SrCu4Sn2 (space group I4/mcm) was studied in vdW-DF3-opt1, where its density of states within about 0.4 eV of the Fermi energy equals 0.289 states/eV per atom.
La2NiP (space group Pnma) was studied in BEEF-vdW, where its density of states within about 0.4 eV of the Fermi energy equals 0.805 states/eV per atom.